Computed values

## bond-breaking step CH₃CH₂OH* → CH₂CH₂OH* + H* on oxygen-precovered ruthenium (0001), 9.8 O nm⁻², cell cross-section 1.02 nm^2
rev-vdW-DF2 results
remark: not checked against measurements
ΔE of reaction with adsorbates at infinite separation: 0.64 eV

## fluorine-passivated wurtzite ZnO(101̄0) with 11.9 fluorine atoms per nm², ligand transfer F* + SiHCl3 → Cl* + SiHFCl2, which hands Cl to a top Zn atom (originally bonded to 4 F and 1 O), 1.34 nm^2 surface supercell
RPBE//r²SCAN+rVV10 results
remark: not checked against measurements; the ligand ends on another atom; the surface is metastable, as it has a lower form
E(separated products) − E(most strongly bound state found): -0.41 eV

## the reaction Al(N(CH3)2)2(dmap)* → Al(N(CH3)2)2* + dmap* on Al-terminated Ni2Al3(10-11), dmap: 1-dimethylamino-2-propoxide
optB88-vdW//rev-vdW-DF2 results
remark: this method puts whole depositions too far uphill
ΔE of reaction with adsorbates at infinite separation: -0.07 eV

## amorphous InGaZnO₄ with 6.9×10¹⁴ OH/cm², reaction O-SnBr3* + H2O → O-SnBr2(OH)* + HBr (co-reactant's ligand exchange; following O-H* + SnBr4 → O-SnBr3* + HBr; the grafted Sn is bonded to three O of the surface), periodic surface cell, 1.16 nm²
rev-vdW-DF2//r²SCAN+rVV10 results
remark: not checked against measurements; one patch of a glass that a learned potential made; other bonds change too
energy change on going from the separated reactants to the separated products: 0.80 eV
reaction energy to the adsorbed product state, referenced to the separated reactants, before desorption: 0.44 eV
energy cost of desorbing the gaseous product from the surface: 0.36 eV

## the reaction Al(CH3CH(CH2)CH3)F* → AlF* + CH3CH(CH2)CH3* on Al/Ru-terminated RuAl(110)
r²SCAN+rVV10//rev-vdW-DF2 results
remark: this method puts whole depositions too far uphill; the slab's lower magnetic state isn't used
ΔE of reaction with adsorbates at infinite separation: -0.44 eV

## reaction Al(N(CH3)2)3* + ZrCpCl3* → Al(N(CH3)2)3Cl* + ZrCpCl2* on Al-terminated D023-ZrAl3(110)
r²SCAN+rVV10//rev-vdW-DF2 results
remark: this method puts whole depositions too far uphill
ΔE of reaction with adsorbates at infinite separation: -0.13 eV

## the reaction CH3OH* → CH3* + OH* on Mo(321) precovered with 10.8 F per nm², 1.11 nm² cell
optB88-vdW//rev-vdW-DF2 results
remark: not checked against measurements
ΔE of reaction with adsorbates at infinite separation: -0.87 eV

## surface step Al(N(CH₃)₂)3* + CuI* → Al(N(CH₃)₂)3I* + Cu* at θ-CuAl₂ (101), Al/Cu termination
optB88-vdW//rev-vdW-DF2 results
remark: this method puts whole depositions too far uphill
ΔE of reaction with adsorbates at infinite separation: 0.25 eV